| Formula | System | Functional | Remark | Result |
|---|---|---|---|---|
| clean Co(0001) surface | surface Co atom (bonded to 9 Co, and to N of the adsorbate; 0.2 Å above the adsorbate-free surface's top heavy atom; one of 2 alike) beside the adsorbed product of the step SiMe3* → SiMe2* + Me* (earlier: SiMe3(NMe2) dissociates at its bond to NMe2), adsorbed at an areal density of 1.19/nm² | r2SCAN ΔSCF on r2SCAN+rVV10 geometries | its lab check passed, but had no case like this; the product may have lower forms; about the mean of a spin-split line | Co 2p3/2 binding energy shift relative to the substrate peak -0.03 eV; Co 2p3/2 initial-state shift vs. the substrate line -0.05 eV; core-hole screening contribution to the Co 2p3/2 BE shift relative to the substrate signal 0.02 eV |
| CoSi2(111) without adsorbates, its outer trilayer consisting of one Co plane between two Si planes | surface Co atom (bonded to 7 Si, and to Si of the adsorbate; 0.4 Å below the adsorbate-free surface's top heavy atom) beside reacted SiHMe3 (split into C3H9Si (on Co) and H (on Co and Si)), adsorbed at an areal density of 0.91/nm² | PBEsol ΔSCF on r2SCAN+rVV10 geometries | its lab check passed, but had no case like this; other products may be lower | Co 2p3/2 binding energy shift relative to the substrate peak -0.05 eV |
| bare TiN(100) surface | Co atom (bonded to 4 C, and to N and Ti of the surface) of intact adsorbed CoCp(CO)2, adsorbed at an areal density of 0.86/nm² | r2SCAN ΔSCF on r2SCAN+rVV10 geometries | not checked against measurements; partly dissociated, with a bond stretched by over 18%; less sure for a transition metal in a compound | core-level Co 2p3/2 binding-energy shift (relative to Co bonded to 7 C in gaseous CoCp(CO)2, after adding the adsorbate-free surface's work function) -4.44 eV; initial-state part of the Co 2p3/2 shift (relative to Co bonded to 7 C in gaseous CoCp(CO)2, after adding the adsorbate-free surface's work function) -1.47 eV; final-state (screening) part of the Co 2p3/2 shift (relative to Co bonded to 7 C in gaseous CoCp(CO)2, after adding the adsorbate-free surface's work function) -2.97 eV |
| Ir(111)-(2×2) with 0.25 ML of O in fcc sites | Co atom (bonded to 5 C and Co) of intact adsorbed dicobalt hexacarbonyl tert-butylacetylene, adsorbed at an areal density of 0.98/nm² | RPBE ΔSCF on r2SCAN+rVV10 geometries | not checked against measurements; at best metastable, as a reacted form is lower; less sure for a transition metal in a compound | core-level Co 2p3/2 binding-energy shift (relative to Co bonded to 5 C and Co in gaseous CCTBA, after adding the adsorbate-free surface's work function) -1.26 eV |